Computed values

Q: What does DFT-r2SCAN give for the (10-10) face of TaFeB (No. 189) (5.1 Å thin film) (remark: doubtful)?
A: The work function is 3.80 eV.

Q: What does TASK give for the (100) face of HfAu4Ga (No. 65) (4.9 Å thin film)?
A: The work function is 4.23 eV.

Task: estimate the optB88-vdW result for the (101) face of Ir2NiO6 (No. 136) (8.0 Å thin film).
Answer: work function 6.13 eV

Q: What does rev-vdW-DF2 give for the (100) face of Ir5Pt (No. 65) (7.7 Å thin film)?
A: The work function is 5.90 eV.

Q: What does DFT-HSE06 give for the (101) surface of Hf5NbRu4 (P4/mmm) (12.6 Å film)?
A: The work function is 3.72 eV.

Task: estimate the DFT-HSE06 result for the (101) face of V4SiSb2 (No. 140) (6.3 Å thin film).
Answer: work function 4.19 eV

Q: What does DFT-r2SCAN give for the (11-20) surface of Ta2VO6 (P-31m) (7.7 Å film)?
A: The work function is 4.50 eV.

Task: estimate the HISS result for the (100) face of Y4ScS4 (No. 87) (8.4 Å thin film).
Answer: work function 2.26 eV

Q: What does DFT-PBEsol give for the (11-20) face of Ni3AuSn6 (No. 166) (4.3 Å thin film)?
A: The work function is 4.41 eV.

Task: estimate the DFT-r2SCAN result for the (001) face of Cr2Rh3Pt4 (No. 12) (22.9 Å thin film) (remark: not the ground state; doubtful).
Answer: work function 4.66 eV

Q: What does DFT (LDA) give for the (11-20) surface of WMoGe2 (P-6m2) (11.1 Å film)?
A: The work function is 4.67 eV.

Q: What does DFT-PBEsol give for the (100) face of Y2RhAl4Ge2 (No. 139) (8.3 Å thin film)?
A: The work function is 4.06 eV.

Q: What does DFT-r2SCAN give for the (100) face of Cu7GaSi2 (No. 139) (5.9 Å thin film)?
A: The work function is 4.61 eV.

Q: What does optB88-vdW give for the (001) face of Sr2Au (No. 58) (6.7 Å thin film)?
A: The work function is 2.89 eV.

Task: estimate the DFT (LDA) result for an isolated sheet of Nb2Se (No. 129) (number of layers: 3).
Answer: work function 4.23 eV

Task: estimate the MVS result for the (100) face of MgNiSi (No. 129) (3.8 Å thin film) (remark: doubtful).
Answer: work function 4.31 eV

Task: estimate the DFT-r2SCAN result for the (100) face of ZrTiPd (No. 107) (7.9 Å thin film).
Answer: work function 3.73 eV

Q: What does DFT (LDA) give for the (001) face of Ir5Rh4 (No. 71) (11.4 Å thin film)?
A: The work function is 5.38 eV.

Task: estimate the DFT-r2SCAN result for a W-on-Nb substitution (W_Nb) in a sheet of triniobium octabromide (1 of 9 replaced).
Answer: work function 4.53 eV

Q: What does DFT (LDA) give for the (11-20) face of YNi2CuGa4 (No. 166) (8.1 Å thin film)?
A: The work function is 4.45 eV.

Q: What does DFT-HSE06 give for the (100) face of La6ZnIn (No. 139) (5.3 Å thin film)?
A: The work function is 2.92 eV.

Task: estimate the r2SCAN+D3(BJ)-ATM result for the (010) face of LaAsS (No. 62) (3.9 Å thin film) (remark: doubtful).
Answer: work function 4.92 eV

Task: estimate the DFT-HSE06 result for the (100) face of Rh2CoSb (No. 139) (5.9 Å thin film).
Answer: work function 4.46 eV

Task: estimate the MS-B86bl result for a (110) film of TiFe2Rh (about 8 Å thick) (remark: doubtful).
Answer: work function 4.37 eV